Computed values

[r²SCAN] LiAgPb₂F₆ (R-3, no. 148): main component Vzz of the EFG tensor at Pb = -16.5 ×10²¹ V/m², asymmetry parameter η of the Pb EFG tensor = 0.00, main component Vzz of the EFG tensor at F = 2.99 ×10²¹ V/m², asymmetry parameter η of the F EFG tensor = 0.50
[r²SCAN] RhPt8 (I4/mmm): mean Bader effective charge QB of Rh = 0.34 e, mean Bader effective charge QB of Pt = -0.04 e
[r²SCAN] ordered SrGe₀.₅Si₀.₅ (Amm2, no. 38): n(Ge 4s) per atom summed over filled states = 1.6, band center ε_4s − EF of occupied Ge states = -8.63 eV, n(Ge 4p) per atom summed over filled states = 3.6, band center ε_4p − EF of occupied Ge states = -2.53 eV, n(Si 3p) per atom summed over filled states = 3.5, band center ε_3p − EF of occupied Si states = -2.41 eV
[r²SCAN] La₂AuGa₇ (P4mm, no. 99): N(EF) with SOC = 0.27 per eV per atom
[r²SCAN] NiIrIn2 (P4/mmm): main component Vzz of the EFG tensor at Ni = -1.44 ×10²¹ V/m², asymmetry parameter η of the Ni EFG tensor = 0.00, Ni NQCC (absolute value) = 5.63 MHz, highest Ni NQR frequency = 2.81 MHz, main component Vzz of the EFG tensor at In = -2.56 ×10²¹ V/m², asymmetry parameter η of the In EFG tensor = 0.00
[r2SCAN+rVV10] KTa₂Te₄ (C2/m, no. 12): R(450 nm) = 34 %, R(550 nm) = 32 %, R(633 nm) = 32 %, R(650 nm) = 31 %
[r2SCAN+U shifted to the HSE06 gap] La2NiMnO6 (Fm-3m): long-wavelength index of refraction = 2.43, high-frequency dielectric constant = 5.93, n(589 nm) = 2.59, energy at which direct absorption first reaches 1 per micrometre = 3.39 eV, calculated offset of the absorption onset above the band gap = 0.93 eV, energy at which direct absorption first reaches 10 per micrometre = 3.39 eV
[r²SCAN] InIrO₄ (I4₁md, no. 109): formation energy from the elements = -1.18 eV per atom
[r²SCAN] YRh₄B₄ (P4₂/n, no. 86): distance between nearest boron atoms = 1.83 Å, nearest-neighbour Rh–B distance = 2.08 Å, nearest-neighbour Y–B distance = 2.92 Å
[r²SCAN] NaPbTi2O6 (C2/c): ε″ (interband, 0.5 eV) = 1.8, ε″ (interband, 0.75 eV) = 2.5, ε″ (interband, 1 eV) = 0.03, ε″ (interband, 1.25 eV) = 0.00, ε″ (interband, 1.5 eV) = 0.00, ε″ (interband, 2 eV) = 0.00
[r²SCAN] Zr₃PdN (Cmcm, no. 63): R(450 nm) = 45 %, R(550 nm) = 57 %, R(633 nm) = 55 %, R(650 nm) = 55 %
[r²SCAN] Sr₂Ni₄GeP₃ (P-4m2, no. 115): B0 = 109 GPa
[r²SCAN] RbLu(SeO₃)₂ (P6₃mc, no. 186): valence-band separation Ev1 − Ev2 = 0.04 eV
[r²SCAN] Zr₂V₃Fe (R-3m, no. 166): shear modulus G = 47.8 GPa, elastic modulus (E) = 126 GPa, Poisson coefficient = 0.32, volumetric mass density = 6.71 g cm⁻³, bulk modulus = 116 GPa, universal elastic anisotropy index = 0.48
[r2SCAN + SOC] FeNiRhZn (F-43m, no. 216): local orbital moment on Fe for spin quantisation along the a axis = 0.047 μB, local orbital moment on Ni for spin quantisation along the a axis = 0.043 μB, local orbital moment on Rh for spin quantisation along the a axis = 0.029 μB
[r²SCAN] Pd₈Al (I4/mmm, no. 139): average interband ε₂ between 800 and 2500 nm = 43